DFT results

Compound & Space group & Functional & Result \\
\hline
half-Heusler SnCoTa & - & PBEsol+DMFT & long-time d-shell moment in the paramagnet (maximum over sites) 0.000 Bohr magnetons; maximum equal-time d-shell moment 1.379 Bohr magnetons \\
Zr4GaC2S & P-6m2 & GGA-PBEsol & lowest zone-centre optic mode frequency (negative when imaginary) 89.78 cm-1; c-axis resistivity due to electron-phonon scattering at 300 K 41.17 μΩ·cm; electron-phonon interaction constant lambda 0.256; electron MFP at 300 K 9.961 nm \\